Simulation summary

Within DFT-PBEsol, trigonal ordered In₀.₅Al₀.₅P (space group P3m1) (pressurized to 2 GPa) is found to have a calculated band gap of 1.35 eV. Measurements on In0.5Al0.5P (alloy, F-43m) find a smallest direct gap of 2.61 eV (film, 6e+17 carriers per cm³, p-type cladding layer in laser structure, photoreflectance).

orthorhombic ordered Mg₀.₇₅Hg₀.₂₅O (space group Pmmm) was studied in r2SCAN0, where its calculated band gap equals 2.36 eV.